First-principles data

CoCO3F (P-1)
functional: r2SCAN+U+rVV10
ΔE_f: -1.54 eV atom⁻¹

Ta2Te5 (Pmm2)
functional: r2SCAN+rVV10
mass per unit volume: 8.61 g/cm³
energy relative to competing phases: 30 meV atom⁻¹
E_coh per atom: 4.52 eV atom⁻¹
density of states at the Fermi level: 0.43 per eV per atom

AlNb3O6 (P-1)
functional: r²SCAN
ΔE_f: -2.61 eV atom⁻¹

TbOsO4 (P21/c)
functional: r²SCAN
remark: 4f levels left out
calculated band gap E_g: 1.01 eV